compound, system, theory, remark, ¹⁷O QCC (C_Q) [MHz]
amorphous InGaZnO4, "O atom (bonded to 4 In; 2.92 Å from the defect) at an O vacancy holding two H (charge 0; as two H on metals; the missing O was bonded to 3 In and 1 Zn; nearest metals In at 2.1 Å, In at 2.3 Å, Zn at 2.3 Å, In at 2.4 Å and Zn at 2.9 Å)", HSE06 on r2SCAN geometries, such values missed their lab check; a learned potential made the glass; includes a lasting rearrangement of the glass, 2.70